Simulation summary

CdPbS2Se2Sn2 (space group C2/m)
functional: r2SCAN meta-GGA
atomic volume: 26 A^3/atom

CsNaSe (space group P4/nmm), neutral hydrogen interstitial (H_i), 24-atom cell
functional: vdW-DF-cx
total magnetic moment per cell: 1 μ_B
largest atomic spin magnetic moment: 0.189 μ_B

CuIn (space group P4/mmm)
functional: HSE06 hybrid DFT
density of electronic states g(E) within roughly 0.4 eV on either side of the Fermi level: 0.275 states/eV per atom

Nb2VAu (space group P4/mmm)
functional: HSE06 hybrid DFT
density of electronic states g(E) within roughly 0.4 eV on either side of the Fermi level: 0.715 states/eV per atom

N2TeZr2 (space group P63/mmc), (11-20) facet, 5.5 Å film
functional: r2SCAN meta-GGA
surface energy: 1.1 J/m²

Pd12W (space group Im-3), neutral vacant palladium site (VPd), 26-atom cell, W-rich
functional: MACE-MPA-0 (machine-learned potential)
defect formation energy: 1.3 eV

Cs2RbAlCl6 (space group Fm-3m), Sr substituting for Rb, 1 in 4
functional: DFT (PBEsol)
substitution energy: 0.8 eV

AuB2Zr2 (space group Cmmm), (110) facet, 9.1 Å film
functional: HSE06 hybrid DFT
density of electronic states g(E) within roughly 0.2 eV on either side of the Fermi level: 0.449 states/eV per atom

ordered Cd0.75Hg0.25S0.75Se0.25 (space group Cm), (010) facet, 10.4 Å film
functional: HSEsol
EA: 4.3 eV

ordered ZrTa0.5Nb0.5Te4 (space group P-3m1), neutral vacant zirconium site (VZr), 36-atom cell
functional: r2SCAN+D3(BJ)
mean radial displacement of the defect's first coordination shell (positive outward): 0.334 angstrom
maximum displacement of a host atom from its unrelaxed position: 0.860 angstrom

ordered In0.375Ga0.625P0.25Sb0.75 (space group Pmm2), neutral gallium-on-antimony antisite (GaSb) (site 3 of 6), 32-atom cell, from the pure elements
functional: r2SCAN+rVV10
remark: doubtful: it includes the strain energy of another functional's geometry
defect formation energy: 1.1 eV

α-NiMoO4 (space group C2/m), Nb substituting for Mo (site 1 of 2), 1 in 4
functional: DD-r2SCANH
remark: doubtful: the k-mesh, or the interpolation on it, may be too coarse
theoretical E_LUMO − E_HOMO: 0.213 eV

Na2S4SnZn (space group I-42m)
functional: DFT (PBEsol)
elastic tensor component C33: 68.80 GPa
elastic tensor component C44: 2.18 GPa
ν_VRH: 0.413

Cu2Pt3W (space group P4/mmm)
functional: DFT (PBEsol)
formation enthalpy: -0.2 eV per atom

Hf2GeAs3 (space group P-4m2), neutral Ge vacancy, 24-atom cell, from the pure elements
functional: PET-OMat-S (machine-learned potential)
defect formation energy: 0.3 eV

NiPt2W (space group I4/mmm), (100) facet, 5.7 Å film
functional: r2SCAN meta-GGA
work function: 5.3 eV

Pb3SeZr5 (space group P63/mcm)
functional: HISS
density of electronic states g(E) within roughly 0.4 eV on either side of the Fermi level: 0.332 states/eV per atom

Al3Ga3N5P (space group Pm), neutral vacant nitrogen site (VN) (site 5 of 5), 24-atom cell, from the pure elements
functional: r2SCAN+D3(BJ)
defect formation energy: 4.5 eV

ClCuH3O3Zn (space group P21/m), neutral vacant oxygen site (VO) (site 1 of 2), 36-atom cell
functional: r2SCAN+D3(BJ)
total magnetic moment per cell: 2 μ_B
largest atomic spin magnetic moment: 0.693 μ_B

Bi4Ta2O11 (space group P-1), Cd substituting for Bi (site 3 of 4), 1 in 8
functional: MS1
total magnetic moment per cell: 0.999 μ_B
largest atomic spin magnetic moment: 0.181 μ_B

Ge6TaTi2 (space group C222)
functional: DFT (PBEsol)
θD from elastic constants: 475.5 K

Na2MgCl2Br2 (space group Cmmm)
functional: DFT (PBEsol)
atomic volume: 26 A^3/atom

Al6CoCu2Rh (space group P3m1)
functional: OFR2
density of electronic states g(E) within roughly 0.4 eV on either side of the Fermi level: 0.350 states/eV per atom

AuSiY (space group P-62m), (10-10) facet, 18.0 Å film
functional: r2SCAN+rVV10+SOC
density of electronic states g(E) within roughly 0.2 eV on either side of the Fermi level: 0.247 states/eV per atom